First-principles data

Formula, Symmetry, System, Theory, Remark, Result
NbIr₂Cu, -, "slab model of the (100) surface, film thickness ca. 8 Å, Miller indices {110} referred to the underlying tetragonal lattice", GGA-PBEsol, -, unit cell dimension a 3.939 Å; cell parameter along the b axis 7.338 Å; avg. NN distance rNN 2.625 Å; thickness t measured between outermost atomic centres 5.957 Å
Ti₂NbPd₈, P1̄, "substitutional Au on the Pd site (AuPd) (site 1 of 4), substitution level 1/24", r²SCAN, -, unit cell dimension a 3.965 Å; cell parameter along the b axis 6.394 Å; cell parameter along the c axis 7.272 Å; avg. dopant–NN distance (12 neighbors) 2.840 Å; change in cell volume per atom 0.456 %
WMo₆, I4/mmm, "substitutional Nb on the Mo site (NbMo) (site 3 of 3), dopant: Nb, 16.7%", r²SCAN, -, unit cell dimension a 3.170 Å; cell parameter along the c axis 22.27 Å; avg. dopant–NN distance (8 neighbors) 2.787 Å; change in cell volume per atom 2.024 %
Ta6W5Al, C2/m, -, r²SCAN, -, unit cell dimension a 7.892 Å; cell parameter along the b axis 13.74 Å; cell parameter along the c axis 4.550 Å
KCdCl3, C2, -, GGA-PBEsol, -, unit cell dimension a 22.86 Å; cell parameter along the b axis 10.04 Å; cell parameter along the c axis 7.236 Å
Sn3Si5, P3m1, -, r²SCAN, -, unit cell dimension a 4.096 Å; cell parameter along the c axis 13.80 Å
CoPt₃Ni₄, P4/mmm, "substitutional Mn on the Pt site (MnPt) (site 2 of 2), dopant: Mn, 8.33%", r²SCAN, doubtful: the cell may not be fully relaxed, unit cell dimension a 2.667 Å; cell parameter along the c axis 14.10 Å; avg. dopant–NN distance (12 neighbors) 2.644 Å; change in cell volume per atom -0.002 %
La₅As₄S, Fmmm, "substitutional Al on the As site (AlAs) (site 1 of 2), substitution level 1/12", r²SCAN, -, unit cell dimension a 6.154 Å; cell parameter along the b axis 6.161 Å; cell parameter along the c axis 30.78 Å; avg. dopant–NN distance (6 neighbors) 3.123 Å; change in cell volume per atom 0.737 %
BaPdAlSi2, I-4m2, "La substituting for Ba, 1 in 5", r²SCAN, -, unit cell dimension a 4.303 Å; cell parameter along the c axis 10.65 Å; avg. dopant–NN distance (16 neighbors) 3.336 Å; change in cell volume per atom -2.035 %
Sc₂Pt₃Sn, P3̄m1, -, r²SCAN, -, unit cell dimension a 4.627 Å; cell parameter along the c axis 11.53 Å
HfRh₄Zn₂Si, P4/mmm, "substitutional Al on the Si site (AlSi), substitution level 1/4", r²SCAN, -, unit cell dimension a 4.222 Å; cell parameter along the c axis 6.268 Å; avg. dopant–NN distance (8 neighbors) 2.612 Å; change in cell volume per atom 0.374 %
Ti₃MoPt, Cmcm, -, r²SCAN, -, unit cell dimension a 4.428 Å; cell parameter along the b axis 15.90 Å; cell parameter along the c axis 4.428 Å; theoretical density 9.263 g/cm3; avg. NN distance rNN 2.687 Å; shortest interatomic contact 2.676 Å